Computed values

WVRu$_6$ [P-6m2, hexagonal] / HSEsol / calculated band gap: 0.00 eV